Computed values

optB86b-vdW gives a parallel-stacked MgBr₂ (top)/HfSe₂ (bottom) bilayer in the AbC AbC configuration (stacking listed bottom to top, anions in uppercase, layers strained to a common in-plane lattice constant) (remark: not checked against measurements) an electrostatic potential of the top vacuum region relative to the bottom one of 129.5 mV, a wavenumber of the rigid-layer shear mode of 14.8 cm^-1 and an interlayer breathing mode of rigid layers of 29.7 cm^-1. optB86b-vdW gives the ZrSSe/HfSe₂ heterobilayer (ZrSSe on top, ordered S-Zr-Se from the bottom) at the midpoint between the AbC AbC and AbC BcA stackings (stacking listed bottom to top, anions in uppercase, layers strained to a common in-plane lattice constant) (remark: not checked against measurements) an electrostatic potential of the top vacuum region relative to the bottom one of -77.4 mV. optB86b-vdW predicts that AbbA/CaB-stacked ZrSSe over GaSe (Se, Zr and S planes from the bottom up) (stacking listed bottom to top, anions in uppercase, layers strained to a common in-plane lattice constant) (remark: not checked against measurements) has an electrostatic potential of the top vacuum region relative to the bottom one of 48.4 mV, a wavenumber of the rigid-layer shear mode of 12.5 cm^-1 and an interlayer breathing mode of rigid layers of 29.0 cm^-1. optB86b-vdW gives SnSSe (Se/Sn/S, bottom to top) atop monolayer HfSe₂, AbC AcB stacking (stacking listed bottom to top, anions in uppercase, layers strained to a common in-plane lattice constant) (remark: not checked against measurements) an electrostatic potential of the top vacuum region relative to the bottom one of -289.5 mV, a wavenumber of the rigid-layer shear mode of 15.3 cm^-1 and an interlayer breathing mode of rigid layers of 28.8 cm^-1. optB86b-vdW gives a SnSSe (Se-Sn-S from the bottom) on ZrSe₂ bilayer in AbC AbC stacking (stacking listed bottom to top, anions in uppercase, layers strained to a common in-plane lattice constant) (remark: not checked against measurements) an electrostatic potential of the top vacuum region relative to the bottom one of -333.1 mV, a wavenumber of the rigid-layer shear mode of 17.1 cm^-1 and an interlayer breathing mode of rigid layers of 31.8 cm^-1. rev-vdW-DF2 gives a bilayer of GaSe-type GaInSe2 (Se-Ga-In-Se from the bottom) on SnSe2 in AbC BccB stacking (stacking listed bottom to top, anions in uppercase, layers strained to a common in-plane lattice constant) (remark: not checked against measurements) an electrostatic potential of the top vacuum region relative to the bottom one of -91.6 mV, a wavenumber of the rigid-layer shear mode of 13.8 cm^-1 and an interlayer breathing mode of rigid layers of 25.8 cm^-1. HSE06-D3(BJ) on r2SCAN+rVV10 geometries gives a bilayer of MoSiGeN4 (N-Ge-N-Mo-N-Si-N from the bottom) on MoSi2N4 in AbBcBbA BaAcAaB stacking (sites lettered from the bottom, anions in capitals, strained to a common lattice) (remark: not checked against measurements) an electrostatic potential of the top vacuum region relative to the bottom one of 656.3 mV. optB86b-vdW gives HfSSe (S/Hf/Se, bottom to top) atop monolayer ZrS₂, AbC BaC stacking (stacking listed bottom to top, anions in uppercase, layers strained to a common in-plane lattice constant) (remark: not checked against measurements) an electrostatic potential of the top vacuum region relative to the bottom one of -16.8 mV, a wavenumber of the rigid-layer shear mode of 14.3 cm^-1 and an interlayer breathing mode of rigid layers of 34.5 cm^-1. HSE06-D3(BJ) on r2SCAN+rVV10 geometries predicts that a bilayer of GaSe-type Ga2SSe (Se-Ga-Ga-S from the bottom) on HfS2 in AbC CaaC stacking (sites lettered from the bottom, anions in capitals, strained to a common lattice) (remark: not checked against measurements) has an electrostatic potential of the top vacuum region relative to the bottom one of -157.5 mV. optB86b-vdW gives the PtSSe/PtS₂ heterobilayer (PtSSe on top, ordered S-Pt-Se from the bottom) at the midpoint between the AbC AbC and AbC BcA stackings (stacking listed bottom to top, anions in uppercase, layers strained to a common in-plane lattice constant) (remark: not checked against measurements) an electrostatic potential of the top vacuum region relative to the bottom one of 695.4 mV. optB86b-vdW gives a bilayer of H-MoSeTe (Te-Mo-Se from the bottom) on H-MoSeTe (Se-Mo-Te from the bottom) in AbA BcB stacking (stacking sequence read from the bottom up, capital letters denote anions) (remark: not checked against measurements) an electrostatic potential of the top vacuum region relative to the bottom one of -31.5 mV, a wavenumber of the rigid-layer shear mode of 15.6 cm^-1, an interlayer breathing mode of rigid layers of 25.5 cm^-1, a K-point splitting of the top two valence bands of 45 meV and an electrostatic potential offset Δφ of the upper layer relative to the lower (averaged over atomic positions) of -27.8 mV.